1. periclase (MgO), carbon incorporated on the oxygen sublattice (C_O), total spin moment of 0 μB in the +4 charge state and 1 μB in the +3 charge state: DD-r2SCAN (remark: it has rearranged away from the named sites; one charge is never the lowest (negative U); an unsure charge correction) configuration-coordinate difference ΔQ between the q = +4 and q = +3 equilibrium geometries 4.24 amu^½ Å, largest shift in atomic position between the relaxed +4 and +3 charge states 0.53 Å
2. Ga-terminated GaAs(001)/Al2O3 heterostructure, Ga dangling bond (backed by two As and one O) (charge +1; 1.1 Å into the GaAs from the interface; nearest its centre are Ga at 0.0 Å, O at 1.9 Å and As at 2.3 Å) in a stack: PBEsol on HSE06 geometries (remark: atoms' shifts narrowly missed their lab check; one small model of the interface) defect-induced initial-state O 1s CLS of a single atom at 3.3 Å from the centre of the defect 0.29 eV, defect-induced initial-state Ga 2p CLS of a single atom at 3.3 Å from the centre of the defect 0.29 eV, defect-induced initial-state O 1s CLS of a single atom at 3.5 Å from the centre of the defect 0.32 eV, defect-induced initial-state Ga 2p CLS of a single atom at 3.7 Å from the centre of the defect 0.28 eV, defect-induced initial-state O 1s CLS of a single atom at 3.8 Å from the centre of the defect -0.58 eV, defect-induced initial-state Ga 2p CLS of a single atom at 3.8 Å from the centre of the defect 0.21 eV
3. c-BN, zinc atom occupying a boron lattice site, overall spin moment 2 μB when the defect charge is +1, 1 μB when it is 0: HSE06 (+/0) CTL above the VBM 0.15 eV, (+/0) CTL below the CBM 5.64 eV
4. amorphous form of In2O3, In atom (bonded to 6 O; 2.48 Å from the defect) at an O vacancy holding one H (charge +1; as H on metal; the missing O was bonded to 4 In; nearest metals In at 2.0 Å, In at 2.4 Å, In at 2.5 Å, In at 2.6 Å and In at 3.4 Å): r²SCAN (remark: not checked against measurements; a learned potential made the glass; without the cell's charged background, about 0.2 eV higher per unit of positive charge; with the core hole its sign may differ) initial-state indium 1s core-electron binding energy minus its mean value in the film without defects 0.26 eV, In 1s binding energy shift without final-state effects, relative to the same atom in the absence of the defect 0.47 eV
5. HfO2 [Pca21], Y on Hf's site next to interstitial H, charge +1, spin 1/2, about C1 symmetry, nucleus: Hf with 7 O at 2.05 to 2.22 Å, 2.15 Å from the atom with the most spin: DD-PBE0 on HSE06 geometries (remark: the electron may be partly the host's own; the isotropic part lacks core polarization) isotropic hyperfine coupling constant of ¹⁷⁷Hf -20.7 MHz, ¹⁷⁷Hf dipolar HFC A_dip (A∥ = A_iso + 2A_dip) 0.68 MHz
6. Ge(110), H-capped at every top Ge atom, with Br in place of 4.4 H per nm², periodic surface cell, 1.36 nm² in area: HSE06//r2SCAN+rVV10 (remark: r2SCAN+rVV10 missed its lab check on level shifts) highest occupied state of the slab's upper half relative to the vacuum level -5.66 eV, lowest unoccupied eigenvalue of the upper half of the slab, aligned to the vacuum level -4.23 eV
7. InGaZnO4 (indium gallium zinc oxide) [P2/m, #10], nitrogen-tungsten pair (N_O–W_In), Ga and Zn ordered in rows, charge +1, spin 1/2, on the In site with 6 O at a mean 2.19 Å and the O site with 1 Ga and 3 In at a mean 2.15 Å, about Cs symmetry, nucleus: In with 6 O at 2.15 to 2.23 Å, 3.32 Å from the atom with the most spin, mean of 2 alike: DD-PBE0 on HSE06 geometries (remark: sensitive to the k-mesh; the isotropic part lacks core polarization) A_iso(¹¹⁵In) 523 MHz, anisotropic ¹¹⁵In hyperfine interaction constant b (A∥ = a + 2b) 6.44 MHz
8. gas-phase reaction SiF4 + HBr → SiBrF3 + HF: PBE0-D3(BJ)//ωB97X-D3(BJ) ΔH of reaction at 298 K 58.1 kJ/mol
9. F diffusion along the Σ19 (116)[1-10] symmetric tilt grain boundary in bcc W: RPBE (remark: the same calculation in r2SCAN missed its lab check) E_segr vs the solute in its ground-state site in bulk W (<0 = bound) -3.60 eV
10. 3C-SiC [F-43m, #216], boron-carbon pair (B_Si–C_Si), 3C polytype, charge 0, Cs symmetry, local vibrational mode: the 5th highest of 6, in a phonon gap: r²SCAN kinetic-energy fraction of the mode carried by the higher-contributing of 2 C atoms 1.68 Å from the defect's C 0.36, mode localisation by kinetic energy fraction on the more weakly participating of 2 C neighbours 1.68 Å from the defect's C 0.18, mode kinetic energy fraction on the defect C 0.14, higher of the kinetic energy distribution (KED) fractions for the 2 carbon atoms 1.65 Å from the defect's boron 0.04, lower of the kinetic energy distribution (KED) fractions for the 2 carbon atoms 1.65 Å from the defect's boron 0.03, squared amplitude of the mode's normalized mass-weighted eigenvector on one C atom 1.69 Å from the defect's C 0.02
11. non-crystalline In-Ga oxide of metal composition In:Ga = 3:1, O atom (bonded to 3 In and 1 Ga at 1.90 to 2.26 Å), sample 8, generated by quenching, no defect introduced: r²SCAN (remark: such values missed their lab check; a learned potential made the glass) ¹⁷O NMR quadrupolar coupling parameter C_Q 2.94 MHz, electric field gradient asymmetry parameter 0.36
12. zinc-blende GaAs [F-43m], Si on As's site next to Si on As's site, charge 0, atom: As with 4 Ga at 2.43 to 2.47 Å, 4.0 Å from the defect: r2SCAN ΔSCF (remark: such values missed their lab check; the ground state's spin is unsure; one k-point can split like atoms by about 0.3 eV; less sure, as charge may have moved towards the hole) As 3d BE shift vs. pristine crystal -0.23 eV, screening contribution to the As 3d binding-energy shift with respect to the pristine crystal -0.05 eV